Relaxed structures from a DFT study of interstitial Be at the Ga core of the 30° Shockley partial in GaAs (F-43m)

They can include metastable forms and reference structures, such as a clean host or a free molecule. Learned potentials proposed many of the starting structures, and made any amorphous part.

The defect in the dipole's cell (As288BeGa288, charge +2), relaxed in r2SCAN:
577
Lattice="21.4436 -19.6645 0.9696 20.3312 19.6645 -0.8532 0 0 16.0337" pbc="T T T"
As 12.498 9.404 -0.359
Ga 28.722 10.228 -0.287
As 17.196 6.131 -0.184
As 24.149 6.126 -0.154
Ga 19.515 6.94 -0.153
Ga 26.453 6.941 -0.207
As 19.491 9.393 -0.164
As 26.427 9.389 -0.209
Ga 14.836 10.201 -0.233
Ga 21.806 10.207 -0.159
As 14.868 12.666 -0.205
Ga 24.118 13.478 -0.151
Ga 17.259 3.68 -0.12
Ga 24.209 3.677 -0.103
As 21.808 12.661 -0.123
Ga 17.202 13.48 -0.131
As 24.14 15.931 -0.076
Ga 22.023 0.403 0.043
As 17.263 15.938 -0.045
Ga 19.596 16.778 -0.02
As 12.969 -0.458 0.142
Ga 15.214 0.412 0.052
Ga 26.841 -2.852 0.219
Ga 12.988 -2.918 0.288
As 29.295 -6.921 0.405
As 31.656 -3.492 0.384
Ga 10.731 -6.304 0.47
Ga 31.646 -6.153 0.522
As 10.758 -3.896 0.476
As 8.393 -7.005 0.596
Ga 6.103 -2.901 0.72
Ga 34.159 -2.912 0.865
As 6.139 -0.427 0.859
Ga 3.902 0.443 0.966
Be 32.02 -1.302 1.097
As 41.215 -0.422 1.1
As 34.114 -0.405 1.248
Ga 38.931 0.423 1.157
As 4.22 2.885 1.205
Ga 6.583 3.683 1.268
As 6.637 6.142 1.371
Ga 34.5 3.767 1.5
As 34.53 6.201 1.533
Ga 8.982 6.919 1.559
Ga 11.329 10.228 1.621
As 11.427 2.807 1.683
As 32.188 3.042 1.663
As 13.689 6.128 1.722
Ga 29.906 7.003 1.669
As 29.892 9.439 1.693
As 9.582 -0.623 1.764
Ga 13.742 3.67 1.797
Ga 27.666 3.687 1.843
As 27.622 6.138 1.789
Ga 16.018 6.939 1.805
As 16.004 9.397 1.786
As 22.961 9.39 1.842
Ga 18.33 10.208 1.838
Ga 25.27 10.203 1.803
As 25.264 12.653 1.835
As 30.062 -0.446 1.908
As 18.431 2.856 1.909
As 25.376 2.862 1.907
Ga 20.741 3.673 1.917
As 20.678 6.124 1.86
Ga 22.988 6.939 1.851
As 18.346 12.665 1.876
Ga 20.667 13.486 1.893
As 23.22 -0.42 2.046
Ga 25.511 0.416 2.003
As 20.715 15.942 1.977
Ga 23.032 16.775 1.958
As 16.278 -0.416 2.113
Ga 11.766 0.393 2.075
Ga 18.574 0.408 2.068
As 18.731 -16.784 2.208
Ga 21.049 -15.954 2.175
As 21.043 -3.686 2.19
Ga 16.409 -2.868 2.216
Ga 23.35 -2.869 2.193
As 21.107 -13.501 2.251
Ga 16.506 -12.662 2.309
Ga 23.429 -12.686 2.262
As 16.505 -10.216 2.334
As 23.449 -10.229 2.29
Ga 18.814 -9.403 2.29
Ga 25.773 -9.423 2.336
As 18.791 -6.952 2.274
As 25.762 -6.964 2.308
Ga 21.102 -6.138 2.258
As 14.117 -3.704 2.307
As 28.008 -3.702 2.281
Ga 14.157 -6.157 2.352
Ga 28.085 -6.163 2.393
Ga 9.558 -3.011 2.408
Ga 30.319 -2.93 2.41
As 30.449 -10.264 2.489
Ga 11.877 -9.437 2.466
As 11.863 -6.997 2.495
As 32.809 -6.943 2.567
Ga 7.235 -6.2 2.615
Ga 32.14 0.798 2.565
As 7.252 -3.756 2.67
Ga 7.493 0.412 2.746
Ga 35.162 -6.187 2.768
As 35.231 -3.727 2.892
Ga 37.58 -2.892 2.943
As 2.83 -0.425 2.974
Ga 0.548 0.423 3.034
As 37.748 -0.431 3.128
Ga 35.48 0.407 3.311
As 7.796 2.825 3.261
As 35.607 2.879 3.465
Ga 10.17 3.581 3.61
As 10.163 6.068 3.596
Ga 33.384 7 3.561
Ga 31.085 3.878 3.699
As 31.051 6.282 3.682
Ga 12.492 6.922 3.701
As 12.497 9.4 3.656
Ga 28.736 10.228 3.718
As 14.926 2.853 3.845
As 28.852 2.867 3.83
As 17.189 6.123 3.826
Ga 26.46 6.952 3.798
As 19.491 9.392 3.844
As 26.433 9.401 3.796
Ga 14.832 10.204 3.781
Ga 21.808 10.21 3.85
As 14.859 12.668 3.819
As 21.914 2.855 3.931
Ga 17.251 3.669 3.893
Ga 24.211 3.678 3.906
As 24.157 6.128 3.852
Ga 19.51 6.937 3.857
As 21.819 12.666 3.885
Ga 17.191 13.483 3.883
Ga 24.134 13.487 3.857
As 24.183 15.946 3.93
As 26.648 -0.426 4.036
Ga 22.057 0.406 4.039
Ga 28.925 0.404 4.041
As 17.246 15.941 3.981
Ga 19.575 16.776 3.996
As 19.767 -0.418 4.062
Ga 15.056 0.409 4.087
As 22.185 -16.782 4.173
Ga 17.59 -15.956 4.231
Ga 24.516 -15.954 4.185
As 17.578 -3.689 4.217
As 24.527 -3.694 4.221
Ga 19.877 -2.868 4.185
As 12.733 -0.437 4.198
As 17.639 -13.501 4.298
As 24.584 -13.499 4.27
Ga 19.954 -12.681 4.264
Ga 26.916 -12.692 4.335
As 19.966 -10.226 4.292
Ga 22.283 -9.412 4.291
As 15.33 -6.961 4.34
As 22.266 -6.957 4.272
Ga 17.633 -6.14 4.28
Ga 24.584 -6.149 4.3
Ga 12.941 -2.885 4.299
Ga 26.838 -2.87 4.27
As 13.053 -10.234 4.437
As 26.948 -10.23 4.355
Ga 15.353 -9.407 4.351
As 29.292 -6.948 4.42
As 31.661 -3.614 4.438
Ga 29.281 -9.426 4.468
Ga 10.672 -6.14 4.487
Ga 31.62 -6.104 4.529
As 10.638 -3.662 4.5
As 8.385 -6.991 4.603
Ga 6.172 -2.902 4.722
As 6.413 -0.439 4.817
Ga 34.042 -2.859 4.873
Ga 4.088 0.416 4.937
Ga 32.248 0.669 5.033
As 41.138 -0.423 5.12
Ga 38.852 0.423 5.194
As 4.248 2.872 5.203
As 34.363 -0.442 5.305
Ga 6.597 3.672 5.262
As 6.646 6.134 5.368
Ga 34.517 3.775 5.502
As 34.537 6.208 5.547
Ga 8.986 6.919 5.561
Ga 11.327 10.239 5.633
As 11.384 2.784 5.714
As 32.225 3.016 5.66
As 13.677 6.111 5.736
Ga 29.898 7.018 5.714
As 29.889 9.45 5.714
Ga 13.722 3.646 5.815
Ga 27.663 3.686 5.827
As 27.618 6.139 5.793
Ga 16.01 6.929 5.815
As 16.001 9.388 5.794
As 22.96 9.388 5.849
Ga 18.327 10.204 5.845
Ga 25.269 10.199 5.812
As 25.259 12.647 5.849
As 18.437 2.856 5.914
As 25.373 2.857 5.912
Ga 20.745 3.672 5.924
As 20.68 6.123 5.866
Ga 22.99 6.937 5.856
As 18.347 12.662 5.881
Ga 20.668 13.486 5.896
As 30.235 -0.373 5.983
Ga 18.592 0.408 6.039
Ga 25.486 0.408 6.036
As 20.722 15.942 5.975
Ga 23.038 16.781 5.951
As 16.302 -0.421 6.06
As 23.199 -0.423 6.065
As 18.715 -16.784 6.222
Ga 21.036 -15.953 6.186
As 21.038 -3.687 6.204
Ga 16.411 -2.872 6.209
Ga 23.345 -2.872 6.205
As 21.102 -13.499 6.261
Ga 16.511 -12.658 6.32
Ga 23.423 -12.678 6.272
As 16.506 -10.212 6.348
As 23.449 -10.223 6.299
Ga 18.815 -9.402 6.303
Ga 25.775 -9.414 6.347
As 18.789 -6.951 6.288
As 25.771 -6.953 6.318
Ga 14.163 -6.16 6.346
Ga 21.099 -6.139 6.27
As 14.12 -3.709 6.285
As 28.068 -3.669 6.297
Ga 11.625 0.382 6.272
Ga 11.878 -9.439 6.442
As 11.867 -7 6.436
Ga 28.095 -6.134 6.395
Ga 30.391 -2.815 6.354
As 30.45 -10.267 6.496
As 32.793 -6.946 6.563
Ga 7.229 -6.212 6.633
Ga 9.525 -3.009 6.625
As 7.226 -3.773 6.715
Ga 35.134 -6.16 6.782
As 35.181 -3.698 6.887
As 2.863 -0.416 6.911
Ga 7.349 0.432 6.947
Ga 37.535 -2.879 6.96
Ga 0.574 0.424 6.987
As 37.71 -0.419 7.2
As 9.515 -0.616 7.255
As 7.758 2.851 7.29
Ga 35.432 0.46 7.356
As 35.606 2.912 7.487
Ga 10.148 3.598 7.633
As 10.154 6.078 7.608
Ga 33.373 7.007 7.572
Ga 31.071 3.758 7.697
As 31.067 6.201 7.682
Ga 12.488 6.926 7.711
As 12.495 9.402 7.662
Ga 28.721 10.23 7.731
As 28.807 2.896 7.839
As 17.196 6.13 7.833
Ga 26.453 6.94 7.807
As 26.427 9.389 7.804
Ga 14.831 10.207 7.785
As 14.859 12.67 7.814
Ga 28.968 0.458 7.932
As 14.947 2.852 7.852
As 21.911 2.852 7.94
Ga 17.259 3.679 7.897
Ga 24.211 3.674 7.914
As 24.15 6.124 7.861
Ga 19.515 6.94 7.864
As 19.491 9.393 7.853
Ga 21.806 10.207 7.858
As 21.809 12.661 7.894
Ga 17.192 13.484 7.885
Ga 24.118 13.478 7.866
As 24.14 15.932 7.941
As 26.686 -0.412 8.029
As 17.255 15.941 7.971
Ga 19.588 16.778 7.997
As 19.726 -0.416 8.077
Ga 15.214 0.413 8.07
Ga 22.026 0.402 8.054
As 22.191 -16.783 8.171
Ga 24.523 -15.957 8.182
Ga 17.588 -15.948 8.249
As 17.561 -3.685 8.228
As 24.535 -3.687 8.226
Ga 19.863 -2.866 8.194
As 12.969 -0.457 8.159
As 17.642 -13.495 8.311
As 24.587 -13.502 8.269
Ga 19.955 -12.678 8.276
Ga 26.921 -12.701 8.336
As 19.97 -10.224 8.302
Ga 22.286 -9.409 8.301
As 22.27 -6.955 8.28
Ga 17.621 -6.137 8.29
Ga 24.587 -6.142 8.305
Ga 12.989 -2.918 8.305
Ga 26.847 -2.859 8.257
As 13.03 -10.212 8.448
As 26.95 -10.235 8.36
Ga 15.341 -9.406 8.361
As 15.314 -6.956 8.352
As 29.292 -6.944 8.424
As 31.647 -3.596 8.425
Ga 29.28 -9.422 8.471
Ga 10.732 -6.304 8.487
Ga 31.617 -6.082 8.522
As 10.759 -3.896 8.493
As 8.393 -7.004 8.613
Ga 6.103 -2.901 8.736
Ga 34.004 -2.808 8.88
As 6.136 -0.427 8.875
Ga 3.898 0.443 8.981
As 41.224 -0.423 9.114
Ga 38.942 0.418 9.176
As 4.219 2.884 9.221
As 34.161 -0.365 9.291
Ga 6.581 3.683 9.285
As 6.636 6.141 9.388
Ga 34.491 3.762 9.526
As 34.53 6.199 9.554
Ga 8.981 6.922 9.576
Ga 11.326 10.245 9.638
As 11.427 2.808 9.7
As 32.192 3.008 9.692
As 13.688 6.131 9.741
Ga 29.903 7.011 9.693
As 29.891 9.445 9.712
As 9.581 -0.622 9.781
Ga 13.742 3.672 9.816
As 27.619 6.145 9.804
Ga 16.018 6.94 9.822
As 16.004 9.397 9.801
Ga 25.271 10.203 9.819
As 18.432 2.856 9.925
As 25.375 2.861 9.922
Ga 20.742 3.672 9.933
Ga 27.664 3.695 9.862
As 20.679 6.123 9.876
Ga 22.99 6.938 9.867
As 22.962 9.389 9.858
Ga 18.329 10.209 9.854
As 18.345 12.666 9.889
As 25.265 12.653 9.851
Ga 20.665 13.486 9.909
As 30.043 -0.405 9.962
Ga 25.503 0.411 10.019
As 20.715 15.942 9.991
Ga 23.031 16.775 9.974
As 16.279 -0.415 10.129
As 23.212 -0.42 10.061
Ga 11.765 0.394 10.093
Ga 18.577 0.408 10.083
As 18.733 -16.785 10.226
Ga 21.047 -15.954 10.192
As 21.039 -3.686 10.206
Ga 16.41 -2.867 10.233
Ga 23.346 -2.87 10.206
As 21.108 -13.501 10.268
Ga 16.503 -12.661 10.329
Ga 23.429 -12.685 10.279
As 23.449 -10.229 10.307
Ga 18.814 -9.403 10.308
As 18.79 -6.952 10.291
As 25.764 -6.961 10.324
Ga 21.1 -6.138 10.275
As 14.118 -3.703 10.324
As 28.044 -3.682 10.299
Ga 30.355 -2.82 10.33
As 16.505 -10.215 10.352
Ga 25.773 -9.419 10.351
Ga 14.158 -6.156 10.369
Ga 28.084 -6.14 10.394
Ga 9.558 -3.01 10.425
Ga 32.167 0.666 10.365
As 30.448 -10.264 10.503
Ga 11.877 -9.435 10.485
As 11.864 -6.995 10.513
As 32.794 -6.939 10.559
Ga 7.235 -6.199 10.632
As 7.252 -3.756 10.687
Ga 35.137 -6.158 10.773
Ga 7.492 0.413 10.762
As 35.196 -3.698 10.856
Ga 37.554 -2.888 10.952
As 2.831 -0.425 10.992
Ga 0.55 0.423 11.052
As 37.79 -0.436 11.159
Ga 35.516 0.378 11.244
As 7.796 2.826 11.278
As 35.619 2.861 11.476
Ga 10.17 3.582 11.627
As 10.164 6.07 11.613
Ga 33.381 6.997 11.578
Ga 31.079 3.863 11.701
As 31.05 6.272 11.696
Ga 12.491 6.928 11.72
As 12.495 9.409 11.671
Ga 28.735 10.229 11.737
As 28.836 2.879 11.848
As 17.191 6.123 11.842
Ga 26.459 6.956 11.814
As 26.432 9.403 11.814
Ga 14.832 10.209 11.792
As 14.857 12.674 11.815
As 14.927 2.853 11.862
As 21.913 2.855 11.948
Ga 17.252 3.669 11.91
Ga 24.21 3.677 11.919
As 24.157 6.128 11.869
Ga 19.512 6.937 11.873
As 19.492 9.392 11.86
Ga 21.809 10.209 11.866
As 21.82 12.666 11.9
Ga 17.19 13.482 11.897
Ga 24.134 13.487 11.873
As 24.183 15.945 11.946
Ga 28.892 0.409 11.962
As 17.247 15.94 11.982
Ga 19.575 16.776 12.009
As 19.766 -0.418 12.08
As 26.62 -0.416 12.063
Ga 15.058 0.409 12.103
Ga 22.056 0.406 12.056
As 22.185 -16.782 12.19
Ga 17.583 -15.956 12.246
Ga 24.515 -15.953 12.202
As 17.577 -3.69 12.234
As 24.522 -3.693 12.234
Ga 19.876 -2.868 12.201
As 12.733 -0.436 12.214
As 17.643 -13.501 12.315
As 24.585 -13.498 12.287
Ga 19.954 -12.68 12.281
As 19.967 -10.225 12.309
Ga 22.283 -9.411 12.307
As 22.266 -6.957 12.289
Ga 17.632 -6.14 12.297
Ga 24.583 -6.147 12.311
Ga 12.942 -2.885 12.317
Ga 26.828 -2.859 12.253
Ga 26.917 -12.689 12.35
As 26.949 -10.226 12.369
Ga 15.352 -9.408 12.368
As 15.33 -6.962 12.358
As 29.294 -6.939 12.423
As 31.658 -3.586 12.408
As 13.052 -10.236 12.456
Ga 29.282 -9.417 12.477
Ga 10.672 -6.139 12.504
Ga 31.615 -6.071 12.511
As 10.638 -3.661 12.517
As 8.385 -6.99 12.621
Ga 6.171 -2.902 12.739
Ga 34.033 -2.846 12.849
As 6.413 -0.438 12.834
Ga 32.252 0.672 12.846
Ga 4.089 0.417 12.955
As 41.151 -0.424 13.146
Ga 38.868 0.421 13.211
As 4.249 2.874 13.22
As 34.36 -0.435 13.259
Ga 6.598 3.674 13.279
As 6.648 6.138 13.384
Ga 34.512 3.761 13.497
As 32.228 2.983 13.645
As 34.539 6.197 13.56
Ga 8.988 6.923 13.578
Ga 11.326 10.249 13.65
As 11.385 2.784 13.731
Ga 29.9 7.014 13.724
As 29.89 9.447 13.732
Ga 13.723 3.646 13.832
Ga 27.656 3.697 13.83
As 13.678 6.111 13.752
As 27.615 6.147 13.813
Ga 16.01 6.93 13.83
As 16.001 9.39 13.806
Ga 25.269 10.199 13.83
As 30.233 -0.326 13.928
As 18.437 2.856 13.932
As 25.369 2.862 13.931
Ga 20.745 3.672 13.941
As 20.681 6.123 13.884
Ga 22.99 6.937 13.872
As 22.96 9.388 13.866
Ga 18.329 10.203 13.861
As 25.259 12.647 13.866
As 18.349 12.661 13.894
Ga 20.67 13.485 13.912
As 20.722 15.942 13.99
Ga 23.039 16.781 13.968
As 16.303 -0.422 14.077
As 23.192 -0.422 14.09
Ga 18.593 0.408 14.057
Ga 25.473 0.413 14.05
As 18.717 -16.784 14.236
Ga 21.037 -15.952 14.205
As 21.037 -3.687 14.222
Ga 16.411 -2.873 14.227
Ga 23.343 -2.871 14.218
As 21.104 -13.498 14.278
Ga 16.509 -12.661 14.333
Ga 23.425 -12.677 14.289
As 23.452 -10.221 14.316
Ga 18.815 -9.403 14.319
As 18.789 -6.952 14.305
As 25.775 -6.949 14.333
Ga 21.099 -6.139 14.287
As 14.12 -3.709 14.302
As 28.052 -3.663 14.295
Ga 30.341 -2.748 14.259
Ga 11.626 0.382 14.288
As 16.506 -10.214 14.364
Ga 25.778 -9.41 14.361
Ga 14.163 -6.16 14.363
Ga 28.1 -6.126 14.391
As 30.452 -10.259 14.508
Ga 11.877 -9.439 14.458
As 11.866 -7.001 14.454
As 32.8 -6.917 14.557
Ga 9.524 -3.009 14.642
Ga 7.229 -6.212 14.651
As 7.226 -3.773 14.732
Ga 35.153 -6.173 14.789
As 35.212 -3.709 14.847
As 2.867 -0.416 14.932
Ga 37.564 -2.88 14.969
Ga 0.58 0.424 15.009
Ga 7.35 0.433 14.964
As 37.705 -0.422 15.218
As 9.516 -0.616 15.272
Ga 35.416 0.442 15.277
As 7.758 2.852 15.306
As 35.594 2.892 15.498
Ga 10.148 3.598 15.649
As 10.155 6.08 15.623
Ga 33.374 7.002 15.579
Ga 31.072 3.742 15.663
As 31.071 6.188 15.693
Ga 12.489 6.925 15.726
As 28.805 2.901 15.848
Ga 28.968 0.468 15.861
As 14.947 2.851 15.868
As 26.693 -0.406 16.046
As 21.91 2.853 15.96
As 19.725 -0.416 16.098
As 22.194 -16.781 16.189
Ga 24.526 -15.953 16.2
As 17.561 -3.685 16.245
As 24.533 -3.687 16.242
Ga 19.864 -2.866 16.211
Ga 17.583 -15.959 16.261
As 17.638 -13.503 16.325
As 24.591 -13.497 16.286
Ga 19.952 -12.682 16.291
As 19.97 -10.226 16.318
Ga 22.286 -9.411 16.317
As 22.272 -6.955 16.297
Ga 17.62 -6.138 16.307
Ga 24.59 -6.143 16.319
Ga 26.927 -12.695 16.352
As 26.956 -10.225 16.377
Ga 15.34 -9.408 16.376
As 15.314 -6.958 16.369
As 13.03 -10.217 16.463
Ga 29.293 -9.418 16.487
